Calculated properties

According to PET-OMAD-S (machine-learned potential), SiO2 in I41/amd has a structural energy difference relative to the C2/c form of 124.5 meV/atom.